First-principles data

YSn$_{2}$ in Cmcm was studied in r2SCAN, where its K$_{0}$ equals 63 GPa.